Simulation summary

Within scalar-relativistic CCSD(T), an isolated pair of neutral H and La atoms (lowest electronic state found, relative to the separate atoms) (remark: not checked against measurements) is found to have an interaction energy ΔE_int at 0.35 Å of 349.7 eV, an interaction energy ΔE_int at 0.4 Å of 253.9 eV, an interaction energy ΔE_int at 0.45 Å of 190.6 eV, an interaction energy ΔE_int at 0.5 Å of 146.3 eV, an interaction energy ΔE_int at 0.6 Å of 89.14 eV and an interaction energy ΔE_int at 0.7 Å of 55.08 eV.
Within scalar-relativistic Hartree-Fock, a pair of neutral Ru and Ba atoms in vacuum (lowest electronic state found, relative to the separated-atom limit) (remark: not checked against measurements) is found to have an interaction energy ΔE_int at 0.35 Å of 9075.6 eV, an interaction energy ΔE_int at 0.4 Å of 6280.7 eV, an interaction energy ΔE_int at 0.45 Å of 4541.4 eV, an interaction energy ΔE_int at 0.5 Å of 3370.4 eV, an interaction energy ΔE_int at 0.6 Å of 1914.0 eV and an interaction energy ΔE_int at 0.7 Å of 1110.4 eV.
an isolated pair of neutral Li and W atoms (lowest electronic state found, relative to the separate atoms) was studied in scalar-relativistic MP2 (remark: not checked against measurements; lacks spin-orbit coupling, which matters here; less sure, as one determinant describes the pair poorly), where its interaction energy ΔE_int at 1.6 Å equals 3.099 eV and its interaction energy ΔE_int at 2.2 Å equals -0.684 eV.
a pair of neutral K and Ti atoms in vacuum (lowest electronic state found, relative to the separated-atom limit) was studied in scalar-relativistic Hartree-Fock (remark: not checked against measurements), where its interaction energy ΔE_int at 0.5 Å equals 895.7 eV, its interaction energy ΔE_int at 0.6 Å equals 538.4 eV, its interaction energy ΔE_int at 0.7 Å equals 331.4 eV, its interaction energy ΔE_int at 0.8 Å equals 203.5 eV, its interaction energy ΔE_int at 0.9 Å equals 131.2 eV and its interaction energy ΔE_int at 1 Å equals 90.11 eV.
an isolated pair of neutral Zn and In atoms (lowest electronic state found, relative to the separate atoms) was studied in scalar-relativistic r²SCAN (remark: not checked against measurements), where its interaction energy ΔE_int at 0.3 Å equals 9109.6 eV, its interaction energy ΔE_int at 0.35 Å equals 6104.3 eV, its interaction energy ΔE_int at 0.4 Å equals 4271.0 eV, its interaction energy ΔE_int at 0.45 Å equals 3071.1 eV, its interaction energy ΔE_int at 0.5 Å equals 2188.1 eV and its interaction energy ΔE_int at 0.6 Å equals 1167.8 eV.
a pair of neutral Li and Sr atoms in vacuum (lowest electronic state found, relative to the separated-atom limit) was studied in scalar-relativistic CCSD(T) (remark: not checked against measurements), where its interaction energy ΔE_int at 0.8 Å equals 76.12 eV, its interaction energy ΔE_int at 0.9 Å equals 52.67 eV, its interaction energy ΔE_int at 1 Å equals 36.83 eV, its interaction energy ΔE_int at 1.1 Å equals 25.89 eV, its interaction energy ΔE_int at 1.2 Å equals 18.35 eV and its interaction energy ΔE_int at 1.8 Å equals 3.672 eV.
a pair of neutral Nb and Cs atoms in vacuum (lowest electronic state found, relative to the separated-atom limit) was studied in scalar-relativistic ωB97M-V (remark: not checked against measurements), where its interaction energy ΔE_int at 0.8 Å equals 647.2 eV, its interaction energy ΔE_int at 0.9 Å equals 417.1 eV, its interaction energy ΔE_int at 1 Å equals 277.8 eV, its interaction energy ΔE_int at 1.1 Å equals 187.9 eV, its interaction energy ΔE_int at 1.2 Å equals 127.9 eV and its interaction energy ΔE_int at 1.3 Å equals 88.13 eV.
Within scalar-relativistic PBE0, a pair of neutral Nb and In atoms in vacuum (lowest electronic state found, relative to the separated-atom limit) (remark: not checked against measurements) is found to have an interaction energy ΔE_int at 1.4 Å of 45.30 eV, an interaction energy ΔE_int at 1.5 Å of 30.54 eV, an interaction energy ΔE_int at 1.6 Å of 20.59 eV, an interaction energy ΔE_int at 1.8 Å of 8.999 eV, an interaction energy ΔE_int at 2 Å of 3.206 eV and an interaction energy ΔE_int at 2.2 Å of 0.230 eV.
Within scalar-relativistic LDA, a pair of neutral Zn and Ga atoms in vacuum (lowest electronic state found, relative to the separated-atom limit) (remark: not checked against measurements) is found to have an interaction energy ΔE_int at 0.25 Å of 9542.6 eV, an interaction energy ΔE_int at 0.3 Å of 6254.8 eV, an interaction energy ΔE_int at 0.35 Å of 4191.2 eV, an interaction energy ΔE_int at 0.4 Å of 2830.6 eV, an interaction energy ΔE_int at 0.45 Å of 1982.1 eV and an interaction energy ΔE_int at 0.5 Å of 1437.9 eV.
an isolated pair of neutral Tl atoms (lowest electronic state found, relative to the separate atoms) was studied in scalar-relativistic ωB97M-V (remark: not checked against measurements), where its interaction energy ΔE_int at 0.45 Å equals 8450.7 eV, its interaction energy ΔE_int at 0.5 Å equals 5909.9 eV, its interaction energy ΔE_int at 0.6 Å equals 3150.0 eV, its interaction energy ΔE_int at 0.7 Å equals 1803.1 eV, its interaction energy ΔE_int at 0.8 Å equals 1072.3 eV and its interaction energy ΔE_int at 0.9 Å equals 659.3 eV.
a pair of neutral Ni and In atoms in vacuum (lowest electronic state found, relative to the separated-atom limit) was studied in scalar-relativistic r²SCAN (remark: not checked against measurements), where its interaction energy ΔE_int at 0.3 Å equals 8598.9 eV, its interaction energy ΔE_int at 0.35 Å equals 5785.3 eV, its interaction energy ΔE_int at 0.4 Å equals 4027.8 eV, its interaction energy ΔE_int at 0.45 Å equals 2905.6 eV, its interaction energy ΔE_int at 0.5 Å equals 2093.2 eV and its interaction energy ΔE_int at 0.6 Å equals 1101.4 eV.
a pair of neutral He and Cs atoms in vacuum (lowest electronic state found, relative to the separated-atom limit) was studied in scalar-relativistic ωB97M-V (remark: not checked against measurements), where its interaction energy ΔE_int at 1.4 Å equals 9.528 eV, its interaction energy ΔE_int at 1.5 Å equals 7.002 eV, its interaction energy ΔE_int at 1.6 Å equals 5.115 eV, its interaction energy ΔE_int at 1.8 Å equals 2.682 eV, its interaction energy ΔE_int at 2 Å equals 1.386 eV and its interaction energy ΔE_int at 2.2 Å equals 0.718 eV.